Within HSE03, the (010) facet of Pt6Ge3Si in Amm2 (7.0 Å film) (remark: doubtful: it includes the strain energy of another functional's geometry) is found to have a specific surface energy of 1.2 J/m2.